First-principles data

amorphous oxide of In and Ga in the atomic ratio 1:2, O atom (bonded to 1 In and 2 Ga; 2.71 Å from the defect) at an O vacancy holding one H (charge +1; as H on metal; the missing O was bonded to 4 Ga; nearest metals Ga at 1.8 Å, Ga at 2.0 Å, Ga at 2.2 Å, Ga at 2.2 Å and Ga at 3.3 Å); HSE06 on r2SCAN geometries (remark: such values missed their lab check; a learned potential made the glass); electric quadrupole coupling constant C_Q of the O-17 nucleus 5.07 MHz
gas-phase reaction Zr(OMe)3(OEt) → Zr(OH)(OMe)3 + C2H4; transition-state theory on ωB97M-V//PBE0-D3(BJ) (remark: not checked against measurements); lg(k∞/s⁻¹) at T = 200 °C -16.9; lg(k∞/s⁻¹) at T = 300 °C -11.4; lg(k∞/s⁻¹) at T = 400 °C -7.6
amorphous In-Ga-Zn-O (In:Ga:Zn = 4:2:3), Zn atom (bonded to 5 O at 2.00 to 2.26 Å), defect-free, melt-quenched sample 5; HSE06 on r2SCAN geometries (remark: such values missed their lab check; a learned potential made the glass); ⁶⁷Zn quadrupolar coupling constant C_Q 21.2 MHz
BaTiO3 (perovskite, 8 f.u. cell, 5 Sn in place of Ti), one quasi-random cell, stress-free, space group Amm2, pseudocubic axes a ≤ b ≤ c; PBEsol on r2SCAN+rVV10 geometries (remark: not checked against measurements); site-averaged aa component of the Sn Born effective charge tensor 4.84 e; average Z*bb(Sn) 4.60 e; mean Born effective charge Z*cc of Sn 4.60 e; site-averaged aa component of the O Born effective charge tensor -2.66 e; average Z*bb(O) -2.59 e; mean Born effective charge Z*cc of O -2.59 e